First-principles data

Within LAK on r2SCAN geometries, an O atom (bonded to 3 In; 3.36 Å from the defect) at an O vacancy (charge +2; the missing O was bonded to 1 In and 2 Ga; nearest metals In at 2.4 Å, Ga at 2.9 Å, In at 3.3 Å, Ga at 3.4 Å and Ga at 3.5 Å) in amorphous In-Ga oxide (In:Ga = 1:1) (remark: such values missed their lab check; a learned potential made the glass; includes a lasting rearrangement of the glass) is found to have a ¹⁷O quadrupole coupling constant (C_Q) of 4.59 MHz.